Simulation summary

* substitutional Co on a Si site at the C54 TiSi$_{2}$(001)/bilayer graphene coincidence interface, most stable site, one solute atom per 0.59 nm², matched at 1:4 surface cells, rotated by 0.1°, graphene strained by -2.8% and -3.4%, with a the shortest axis and c the longest: r²SCAN+rVV10 (remark: an idealized interface, with no sites tried inside the graphene) shortest Co-Si distance from the solute 2.22 angstrom, shortest Co-Ti distance from the solute 2.76 angstrom, Bader charge of the Co solute -0.69 e, m$_{Hirshfeld}$ of the Co solute 0.00 μB, atomic volume of the Co solute (Voronoi) 14.2 Å3